With DFT-r2SCAN, we obtain for rhombohedral ordered ZnTe₀.₂Se₀.₈ in R3m a mass per unit volume of 5.36 g/cm3, a ΔE vs. competing phases of 19 meV atom⁻¹ and an E_coh per atom of 2.74 eV per atom. With r2SCAN+rVV10, we obtain for orthorhombic Mg₃Li₁₃ in Amm2 a mass per unit volume of 0.82 g/cm3, a ΔE vs. competing phases of 6 meV atom⁻¹, an E_coh per atom of 1.67 eV per atom and a N(EF) of 0.45 per eV per atom. With DFT-r2SCAN, we obtain for the (100) tetragonal TaRuO₄ surface in I4₁md a surface energy per unit area of 1.19 J/m². With r2SCAN+rVV10, we obtain for rhombohedral InGeSe in R3̄m a total magnetic moment per atom of 0.00 μB per atom. Calculations on rhombohedral GaScZn₃O₆ in R3m with DFT-HSE06 yield a ΔEf of -2.13 eV per atom. Calculations on GaAlSbAs in R3m with r2SCAN+rVV10 yield a calculated Eg of 0.00 eV. Calculations on orthorhombic Zn₃Cs₂S₄ in Ibam with DFT-HSE06 yield a calculated Eg (direct) of 3.99 eV. With DFT-r2SCAN, we obtain for rhombohedral ScSm₃O₆ in R3̄ a mass per unit volume of 6.52 g/cm3 and a ΔE vs. competing phases of 5 meV atom⁻¹. Calculations on the (100) orthorhombic GaFe₂YC surface in Cmcm with DFT-r2SCAN yield a surface energy per unit area of 2.00 J/m². Calculations on triclinic Hf₇AuO₁₆ in P1 with DFT-r2SCAN yield an average volume per atom of 11.2 A^3/atom. Calculations on Cs2Sn2O3 in Pnma with DFT-HSE06 yield a calculated Eg of 3.41 eV. With DFT-r2SCAN, we obtain for tetragonal SnAlAgSe₄ in I4̄ a shear modulus μ of 15 GPa and a Young's modulus (Y) of 40 GPa.